crystal, symmetry, theory, remark, ΔH_mix relative to Sn3SiO8 (C222) and Sn3SiSe8 (C222) [meV/atom]
Sn3SiSe5O3, "C2, monoclinic", SCAN+rVV10, doubtful: it includes the strain energy of another functional's geometry, 318.0